When an O atom (bonded to 2 In, 1 Ga and 1 Zn; 2.74 Å from the defect) at interstitial H (charge +1; as a hydroxyl; nearest metals Ga at 2.5 Å, In at 2.7 Å, In at 2.8 Å, Ga at 3.1 Å and In at 3.1 Å) in InGaZnO4 with an amorphous structure is calculated with LAK on r²SCAN geometries (remark: such values missed their lab check; a learned potential made the glass), the ¹⁷O quadrupolar coupling constant C_Q is 1.89 MHz.
We ran LAK on r²SCAN geometries on an O atom (bonded to 2 In and 1 Ga; to 3 In and 1 Ga without the defect; 2.74 Å from the defect) at interstitial H (charge -1; as H on metal; nearest metals Zn at 1.9 Å, In at 1.9 Å, Ga at 2.6 Å, In at 2.8 Å and Zn at 2.8 Å) in amorphous multicomponent oxide with In, Ga and Zn cations in a mole ratio of 1:3:2 (remark: such values missed their lab check; a learned potential made the glass; usually not the lowest form at this charge; includes a lasting rearrangement of the glass) and found that its ¹⁷O quadrupolar coupling constant C_Q is 3.81 MHz.
We ran DFT (r2SCAN) on an O atom (bonded to 3 Ga and 1 Zn at 1.84 to 2.31 Å) in amorphous multicomponent oxide with In, Ga and Zn cations in a mole ratio of 1:2:1 (non-defective cell, melt-quench realization 1) (remark: such values missed their lab check; a learned potential made the glass) and found that its ¹⁷O quadrupolar coupling constant C_Q is -3.34 MHz and its asymmetry ηQ of the quadrupole coupling tensor is 0.81.
We ran r²SCAN with semicore states on an O atom (bonded to 3 In and 1 Zn at 2.05 to 2.45 Å) in amorphous In-Ga-Zn oxide (In:Ga:Zn = 3:1:2) (defect-free, quenched sample 2) (remark: such values missed their lab check; a learned potential made the glass) and found that its ¹⁷O quadrupolar coupling constant C_Q is -2.50 MHz.
We ran HSE06 on r²SCAN geometries on an O atom (bonded to 4 In; to 3 In without the defect; 2.94 Å from the defect) at interstitial H (charge -1; as a hydroxyl; nearest metals In at 2.6 Å, In at 2.7 Å, In at 2.7 Å, Zn at 2.9 Å and Zn at 3.1 Å) in amorphous In-Zn oxide (In:Zn = 1:1) (remark: such values missed their lab check; a learned potential made the glass; metals trap two of the electrons, and in HSE06 such forms are almost never as stable as charge +1; includes a lasting rearrangement of the glass) and found that its ¹⁷O quadrupolar coupling constant C_Q is -2.80 MHz.
When an O atom (bonded to 2 In and 1 Ga at 1.83 to 2.21 Å) in amorphous multicomponent oxide with In, Ga and Zn cations in a mole ratio of 5:1:3 (non-defective cell, melt-quench realization 3) is calculated with DFT (r2SCAN) (remark: such values missed their lab check; a learned potential made the glass), the ¹⁷O quadrupolar coupling constant C_Q is 2.56 MHz and the asymmetry ηQ of the quadrupole coupling tensor is 0.86.
We ran r²SCAN with semicore states on an O atom (bonded to 3 In and 1 Ga at 1.82 to 2.39 Å) in amorphous In-Ga oxide (In:Ga = 1:1) (defect-free, quenched sample 2) (remark: such values missed their lab check; a learned potential made the glass; the sign means little, as η is near 1) and found that its ¹⁷O quadrupolar coupling constant C_Q is -1.58 MHz.
We ran r²SCAN with semicore states on an O atom (bonded to 4 Zn at 1.93 to 2.07 Å) in a-GaZnO (Ga:Zn = 1:5) (non-defective cell, melt-quench realization 2) (remark: such values missed their lab check; a learned potential made the glass) and found that its ¹⁷O quadrupolar coupling constant C_Q is -3.22 MHz.
When an O atom (bonded to 3 In and 1 Zn; 3.24 Å from the defect) at an O vacancy (charge 0; the missing O was bonded to 3 In; nearest metals In at 1.6 Å, In at 2.0 Å, In at 2.3 Å, In at 3.6 Å and In at 3.6 Å) in amorphous In-Zn oxide (In:Zn = 2:1) is calculated with LAK on r²SCAN geometries (remark: such values missed their lab check; a learned potential made the glass; it may ionize in a larger cell), the ¹⁷O quadrupolar coupling constant C_Q is -2.60 MHz.
When an O atom (bonded to 4 In at 2.07 to 2.42 Å) in amorphous multicomponent oxide with In, Ga and Zn cations in a mole ratio of 5:1:6 (non-defective cell, melt-quench realization 3) is calculated with LAK on r²SCAN geometries (remark: such values missed their lab check; a learned potential made the glass), the ¹⁷O quadrupolar coupling constant C_Q is 2.01 MHz.
When an O atom (bonded to 3 In; 3.48 Å from the defect) at an O vacancy (charge 0; the missing O was bonded to 3 In and 1 Ga; nearest metals Ga at 1.5 Å, In at 1.8 Å, In at 2.4 Å, In at 3.3 Å and Ga at 3.3 Å) in amorphous In-Ga oxide (In:Ga = 3:1) is calculated with DFT (r2SCAN) (remark: such values missed their lab check; a learned potential made the glass), the ¹⁷O quadrupolar coupling constant C_Q is 6.16 MHz and the asymmetry ηQ of the quadrupole coupling tensor is 0.38.
We ran LAK on r²SCAN geometries on an O atom (bonded to 4 Ga at 1.96 to 2.28 Å) in Ga2O3 with an amorphous structure (non-defective cell, melt-quench realization 1) (remark: such values missed their lab check; a learned potential made the glass) and found that its ¹⁷O quadrupolar coupling constant C_Q is 2.43 MHz.
We ran r²SCAN with semicore states on an O atom (bonded to 2 In and 1 Ga at 1.83 to 2.20 Å) in a-InGaO (In:Ga = 2:1) (non-defective cell, melt-quench realization 1) (remark: such values missed their lab check; a learned potential made the glass) and found that its ¹⁷O quadrupolar coupling constant C_Q is 5.35 MHz.
We ran DFT (r2SCAN) on an O atom (bonded to 3 In and 1 Zn; to 2 In and 1 Zn without the defect; 3.61 Å from the defect) at interstitial H (charge -1; as a hydroxyl; nearest metals Ga at 2.4 Å, In at 2.7 Å, In at 2.7 Å, In at 2.8 Å and In at 2.8 Å) in amorphous In-Ga-Zn oxide (In:Ga:Zn = 2:1:1) (remark: such values missed their lab check; a learned potential made the glass; metals trap two of the electrons, and in HSE06 such forms are almost never as stable as charge +1) and found that its ¹⁷O quadrupolar coupling constant C_Q is 3.74 MHz and its asymmetry ηQ of the quadrupole coupling tensor is 0.34.
We ran LAK on r²SCAN geometries on an O atom (bonded to 3 In; 2.79 Å from the defect) at an O vacancy holding two H (charge +2; as one H on metal and a hydroxyl; the missing O was bonded to 3 In; nearest metals In at 2.1 Å, In at 2.1 Å, In at 2.3 Å, In at 3.4 Å and In at 3.6 Å) in a-InZnO (In:Zn = 5:1) (remark: such values missed their lab check; a learned potential made the glass; includes a lasting rearrangement of the glass) and found that its ¹⁷O quadrupolar coupling constant C_Q is 5.13 MHz.
When an O atom (bonded to 1 In and 2 Ga at 1.86 to 2.07 Å) in amorphous multicomponent oxide with In, Ga and Zn cations in a mole ratio of 2:2:1 (non-defective cell, melt-quench realization 4) is calculated with LAK on r²SCAN geometries (remark: such values missed their lab check; a learned potential made the glass), the ¹⁷O quadrupolar coupling constant C_Q is 3.44 MHz.
We ran HSE06 on r²SCAN geometries on an O atom (neighbours Zn at 1.94 Å (which has 4 O), In at 2.10 Å (5 O), In at 2.16 Å (5 O), Zn at 2.21 Å (4 O); 2.56 Å from the defect) at interstitial H (charge -1; as H on metal; nearest metals Zn at 1.6 Å, In at 2.1 Å, Zn at 2.6 Å, Zn at 3.2 Å and Zn at 3.2 Å) in a-InZnO (In:Zn = 1:5) (remark: such values missed their lab check; a learned potential made the glass; usually not the lowest form at this charge) and found that its ¹⁷O quadrupolar coupling constant C_Q is 3.52 MHz and its asymmetry ηQ of the quadrupole coupling tensor is 0.82.
When an O atom (bonded to 4 In at 2.12 to 2.30 Å) in amorphous In-Ga-Zn oxide (In:Ga:Zn = 4:1:1) (defect-free, quenched sample 4) is calculated with r²SCAN with semicore states (remark: such values missed their lab check; a learned potential made the glass), the ¹⁷O quadrupolar coupling constant C_Q is -1.42 MHz.
We ran LAK on r²SCAN geometries on an O atom (bonded to 2 In, 1 Ga and 1 Zn; 3.25 Å from the defect) at an O vacancy holding one H (charge -1; as H on metal; the missing O was bonded to 1 In, 1 Ga and 2 Zn; nearest metals Zn at 1.6 Å, In at 2.0 Å, In at 2.2 Å, Zn at 2.3 Å and Ga at 3.0 Å) in amorphous multicomponent oxide with In, Ga and Zn cations in a mole ratio of 4:2:3 (remark: such values missed their lab check; a learned potential made the glass; it may ionize in a larger cell; metals trap two of the electrons, and in HSE06 such forms are almost never as stable as charge +1) and found that its ¹⁷O quadrupolar coupling constant C_Q is -2.65 MHz.
We ran HSE06 on r²SCAN geometries on an O atom (bonded to 1 In and 3 Zn; 2.89 Å from the defect) at interstitial H (charge +1; as a hydroxyl; nearest metals In at 2.6 Å, In at 2.7 Å, Zn at 2.7 Å, Zn at 2.8 Å and Zn at 3.0 Å) in amorphous multicomponent oxide with In, Ga and Zn cations in a mole ratio of 2:1:2 (remark: such values missed their lab check; a learned potential made the glass) and found that its ¹⁷O quadrupolar coupling constant C_Q is 1.52 MHz.
We ran HSE06 on r²SCAN geometries on an O atom (bonded to 1 In and 2 Ga; 3.22 Å from the defect) at an O vacancy (charge +2; the missing O was bonded to 4 Ga; nearest metals Ga at 2.1 Å, Ga at 2.1 Å, Ga at 2.1 Å, Ga at 2.2 Å and Ga at 3.3 Å) in a-InGaO (In:Ga = 1:2) (remark: such values missed their lab check; a learned potential made the glass) and found that its ¹⁷O quadrupolar coupling constant C_Q is 4.74 MHz.
We ran DFT (r2SCAN) on an O atom (bonded to 4 In; 2.63 Å from the defect) at interstitial H (charge -1; as H on metal; nearest metals In at 1.9 Å, In at 2.2 Å, In at 2.6 Å, In at 3.2 Å and In at 3.3 Å) in amorphous multicomponent oxide with In, Ga and Zn cations in a mole ratio of 10:1:1 (remark: such values missed their lab check; a learned potential made the glass; usually not the lowest form at this charge) and found that its ¹⁷O quadrupolar coupling constant C_Q is -2.95 MHz and its asymmetry ηQ of the quadrupole coupling tensor is 0.68.
When an O atom (of a hydroxyl; neighbours In at 2.16 Å (which has 5 O), In at 2.27 Å (6 O); H at 0.980 Å; 0.98 Å from the defect) at interstitial H (charge -1; as a hydroxyl; nearest metals In at 2.7 Å, In at 2.7 Å, In at 2.9 Å, In at 3.0 Å and Ga at 3.0 Å) in amorphous In-Ga-Zn oxide (In:Ga:Zn = 3:1:1) is calculated with DFT (r2SCAN) (remark: such values missed their lab check; a learned potential made the glass; metals trap two of the electrons, and in HSE06 such forms are almost never as stable as charge +1), the ¹⁷O quadrupolar coupling constant C_Q is -5.58 MHz and the asymmetry ηQ of the quadrupole coupling tensor is 0.58.
When an O atom (bonded to 4 Zn; 3.87 Å from the defect) at interstitial H (charge +1; as a hydroxyl; nearest metals Zn at 2.5 Å, Zn at 2.5 Å, Zn at 2.5 Å, Zn at 2.6 Å and Zn at 2.7 Å) in a-InZnO (In:Zn = 1:3) is calculated with HSE06 on r²SCAN geometries (remark: such values missed their lab check; a learned potential made the glass), the ¹⁷O quadrupolar coupling constant C_Q is 4.20 MHz.
When an O atom (bonded to 1 Ga and 2 Zn at 1.84 to 2.01 Å) in a-GaZnO (Ga:Zn = 2:1) (non-defective cell, melt-quench realization 2) is calculated with HSE06 on r²SCAN geometries (remark: such values missed their lab check; a learned potential made the glass), the ¹⁷O quadrupolar coupling constant C_Q is 4.79 MHz.